Simulation summary

1. Si dangling bond back-bonded to two Si and one O near the HfO$_2$/Si(001) interface, 0.6 Å into the Si from interface 2, the lower (001) face of Si against HfO2, total charge 0, reaction: Si• + H2O → Si-OH + H: HSE06 hybrid DFT (remark: one path at one site in one model; the released atom ends up bonded, not free; an end point may not be fully relaxed; more than one step, with one saddle converged; not checked against measurements) energy of the transition state with respect to the neutral dangling bond plus free H$_2$O 0.71 eV
2. buckled-dimer Si$_{0.5}$Ge$_{0.5}$(100)p(2×2) surface without adsorbates, C atom (bonded to 3 H and Si; one of 3 alike) of intact adsorbed SiHMe3, surface concentration Γ = 0.82 nm⁻²: PBEsol ΔSCF on r2SCAN+rVV10 geometries (remark: its lab check passed, but had no case like this; one random arrangement of the alloy) E$_B$(C 1s) (adsorbate-free surface E$_{vac}$ = 0, calibrated to one experimental line) 289.41 eV